DFT results

With PET-OMAD-S (machine-learned potential), we obtain for a neutral Ta vacancy (16-fold site) in Ta6Ru7 (space group R-3m) (52-atom cell, Ta-rich) a formation energy of 2.83 eV.
With r2SCAN, we obtain for a neutral S vacancy (site 3 of 4) in WVS2Se2 (space group P3m1) (36-atom cell, from the pure elements) (remark: doubtful: it includes the strain energy of another functional's geometry) a formation energy of 1.58 eV.
Calculations on a neutral Mn-on-Pd antisite (site 3 of 4) in Nb2MnPd9 (space group P4/mmm) (24-atom cell, from the pure elements) with r2SCAN yield a formation energy of 0.46 eV.
With HSE06, we obtain for a neutral vacancy on the O sublattice (V_O) (next to 1 Zr) in La₆O₁₂Zr (space group R3̄) (38-atom host supercell, chemical potentials taken from the elemental phases) (remark: doubtful: it includes the strain energy of another functional's geometry) a formation energy of -2.10 eV.
With r2SCAN, we obtain for a neutral S vacancy in Cs2Pt3S4 (space group Fmmm) (36-atom cell, from the pure elements) a formation energy of 2.54 eV.
With HSE06, we obtain for a neutral Pt vacancy in Pt4Ag5 (space group I4/mmm) (27-atom cell, Ag-rich) (remark: doubtful: it includes the strain energy of another functional's geometry) a formation energy of 0.92 eV.
With MACE-MPA-0 (machine-learned potential), we obtain for a neutral Bi-on-Sc antisite (Bi_Sc) (next to 1 As, 2 Bi and 3 Sb) in AsBiSb₂Sc₄ (space group P2/m) (32-atom host supercell, chemical potentials taken from the elemental phases) a formation energy of 3.11 eV.
Calculations on a neutral vacancy on the Zn sublattice (V_Zn) (12-fold site) in ScZn₂ (space group P6₃/mmc) (zinc-rich, 36 atoms/cell) with LDA (remark: doubtful: it includes the strain energy of another functional's geometry) yield a formation energy of 2.10 eV.
Calculations on a neutral C interstitial in WPd12 (space group Im-3) (26-atom cell, W-rich) with AM05 (remark: doubtful: it includes the strain energy of another functional's geometry) yield a formation energy of 0.59 eV.
Calculations on a neutral vacancy on the vanadium sublattice (v_V) in Si₄TiV (space group C2/m) (36-atom host supercell, chemical potentials taken from the elemental phases) with r2SCAN yield a formation energy of 1.54 eV.
With SOGGA, we obtain for a neutral vacancy on the vanadium sublattice (v_V) (site 1 of 5) in IrV₁₁ (space group C2/m) (vanadium-rich, 24 atoms/cell) (remark: doubtful: it includes the strain energy of another functional's geometry) a formation energy of 3.05 eV.
With r2SCAN, we obtain for a neutral Mn-on-Fe antisite (Mn_Fe) in FeMnNi₂ (space group P4/mmm) (32-atom host supercell, chemical potentials taken from the elemental phases) a formation energy of -0.66 eV.